1. gaseous Co2Sn2(Me)6(C2)(CO)6 (C2 has SMILES [C-]#[C-]), from the crystal with space group P-1, 2 formula units per primitive cell: r2SCAN on an unrelaxed geometry taken from a crystal energy of the S = 1 state relative to the S = 0 state 157 kJ/mol, energy of the S = 2 state relative to the S = 0 state 472 kJ/mol, energy of the S = 3 state relative to the S = 0 state 770 kJ/mol, energy of the S = 4 state relative to the S = 0 state 1134 kJ/mol, energy of the S = 5 state relative to the S = 0 state 1497 kJ/mol
2. gaseous Ti(C7H13BN)Cl3, from the crystal with space group P21, 2 formula units per primitive cell: r2SCAN on an unrelaxed geometry taken from a crystal energy of the S = 1 state relative to the S = 0 state 203 kJ/mol
3. gaseous W(C3H5N)(MeCN)Cl4 (C3H5N has SMILES C=CC[N-2]), from the crystal with space group P21, 2 formula units per primitive cell, an ordered model of a disordered crystal: r2SCAN on an unrelaxed geometry taken from a crystal energy of the S = 1 state relative to the S = 0 state 227 kJ/mol
4. gaseous Ti(C14H24N)(C7H7) (C14H24N has SMILES Cc1c(C(C)(C)C)[n-]c(C(C)(C)C)c1C, C7H7 has SMILES C1=CC=C[CH-]C=C1), from the crystal with space group P212121, 4 formula units per primitive cell, hypothetical packing copied from the Zr analogue: r2SCAN on geometries relaxed in each spin energy of the S = 1 state relative to the S = 0 state 104 kJ/mol